Simulation summary

r2SCAN molecular dynamics run on a-SiO2 surface model carrying 1.4 free OH per square nanometre, one impact of a neutral 5 eV H atom, incident along the normal, aimed at a point 0.1 Å from the highest Si atom, on a line that passes 1.28 Å from O at the top and 1.96 Å from H 0.1 Å above the top, slab at 0 K, depths below the host's highest atom, negative above it (remark: one trajectory, not a mean; a learned potential made the glass) finished: gain in potential energy (at 0.3 fs) = -0.02 eV, gain in potential energy (at 2.3 fs) = 0.01 eV, gain in potential energy (at 4.4 fs) = 0.27 eV, gain in potential energy (at 6.6 fs) = 1.21 eV, gain in potential energy (at 9.4 fs) = 4.40 eV, gain in potential energy (at 10.3 fs) = 3.23 eV
r2SCAN ΔSCF run on amorphous In-Ga-Zn-O (In:Ga:Zn = 5:1:6), O atom (neighbours Zn at 1.95 Å (which has 4 O), Zn at 2.03 Å (4 O), Zn at 2.10 Å (4 O), In at 2.12 Å (4 O); 2.12 Å from the defect) at an O vacancy (charge +2; the missing O was bonded to 2 In and 2 Zn; nearest metals Zn at 2.0 Å, Zn at 2.4 Å, In at 2.4 Å, In at 2.7 Å and Zn at 3.0 Å) (remark: not checked against measurements; a learned potential made the glass; without the cell's charged background, about 0.2 eV higher per unit of positive charge) finished: core-level O 1s binding-energy shift (relative to its element's mean in the defect-free film) = 0.36 eV
r2SCAN+rVV10 run on Cl-terminated Si(110), reaction SiH4(g) + Cl* → SiH3* + HCl(g) (exchange with a surface group; the two bonds swap partners) at a surface Si atom, in-plane supercell area 1.25 nm² (remark: not checked against measurements; includes the strain of a crowded layer) finished: adsorption energy before reaction (negative if bound) = -0.15 eV, reaction energy (from the separated reactants to the separated products) = 0.67 eV, reaction energy (from the separated reactants to the adsorbed products, before desorption) = 0.48 eV, desorption energy of the gaseous product = 0.19 eV
transition-state theory on rev-vdW-DF2//r2SCAN+rVV10 run on amorphous Si3N4 surface with 4.3 NH2 nm⁻² and 4.3 NH nm⁻², reaction N-H* + Hf(MeCp)2Me(OMe) → N-Hf(MeCp)2(OMe)* + CH4 (Hf(MeCp)2Me(OMe) = methoxo(methyl)bis(methylcyclopentadienyl)hafnium) at a full inhibitor layer of acetic acid (bound by AcOH + NH2* → C2H3O2* + NH3; 4.3 per nm²), less one molecule per cell,, cell footprint 1.16 nm², gas pressure set to 10 Pa (remark: not checked against measurements; a spectator ligand has slipped on or left its metal; its edge-sharing tetrahedra may be unusually reactive; one patch of a glass that a learned potential made; the slab has a lower form; with estimated vibrations) finished: Arrhenius activation energy of the reaction from the adsorbed state (250 °C) = 2.12 eV, log10 of the rate constant of the reaction from the adsorbed state in s⁻¹ (250 °C) = -10.2, log10 of the reverse rate constant in s⁻¹ (250 °C) = -6.5, log10 of the reaction probability per collision (250 °C) = -20.9